When Nb4NiSr23O32 (P1) is calculated with r2SCAN, the G-modulus is 51 GPa and the Young's modulus of elasticity is 127 GPa. When AlB2-type hafnium diboride (NM calculation) is calculated with r²SCAN+rVV10, the crystal density is 11.27 g/cm^3, the cohesive energy per atom is 7.53 eV/atom and the D(E_F) is 0.088 per eV per atom. When HfB2 (P6/mmm) is measured, the density is 11.2 g/cm³ (ceramic, bulk density) and the cohesive energy is 494 kcal/mol (derived from the formation enthalpy). We ran r2SCAN on Al12La (I4/mmm) and found that its magnetization M is 0.00 μB per atom. We ran r²SCAN+rVV10 on ordered BeTe0.75Se0.25 (I-42m) and found that its bulk elastic modulus is 65 GPa.